{"formula": "MgRu2Ge2", "sg": "I4/mmm", "xc": "DFT-HSE06", "calculated band gap [eV]": 0.00}